First-principles data

We ran r2SCAN+rVV10 on LaGa2P3 (space group I-4m2) and found that its net spin moment is 0.0 μB/atom.

We ran r2SCAN+rVV10 on Pb6S5 (space group C2/m) and found that its net spin moment is 0.0 μB/atom.

We ran SCAN on GaRuO4 (space group P-421m) and found that its net spin moment is 0.0 μB/atom.

We ran r²SCAN on Sc3Ge2 (space group R3m) and found that its net spin moment is 0.0 μB/atom.

We ran r2SCAN+U on Ag2Fe2ZrO5 (space group P-1) and found that its net spin moment is 0.0 μB/atom.

We ran r²SCAN on Zn4MoN4 (space group P21) and found that its net spin moment is 0.0 μB/atom.

We ran r2SCAN+rVV10 on HoCCl6 (space group C2/m) (remark: 4f moments left out) and found that its net spin moment is 0.0 μB/atom.

When Cu3ZrO4 (space group P1) is calculated with r²SCAN, the net spin moment is 0.0 μB/atom.

When Ti4Cr2InGe (space group P-4m2) is calculated with r²SCAN, the net spin moment is 0.1 μB/atom.

When ScW2N5 (space group P-1) is calculated with r²SCAN, the net spin moment is 0.0 μB/atom.

We ran r2SCAN+rVV10 on Co3MnSe4 (space group P2/m) (remark: the magnetic order is undecided) and found that its net spin moment is 0.5 μB/atom.

We ran r²SCAN on CaPt2Si (space group Cmcm) and found that its net spin moment is 0.0 μB/atom.

When arsenopyrite-type RuSbS is calculated with r2SCAN+rVV10, the net spin moment is 0.0 μB/atom.

When SrLa (space group I-4m2) is calculated with r²SCAN, the net spin moment is 0.0 μB/atom.

When Ba3FeTiN4 (space group C2/c) is calculated with r²SCAN, the net spin moment is 0.0 μB/atom.

When Mn2Rh2S5 (space group R3m) is calculated with r2SCAN+rVV10 (remark: the magnetic order is undecided), the net spin moment is 0.0 μB/atom.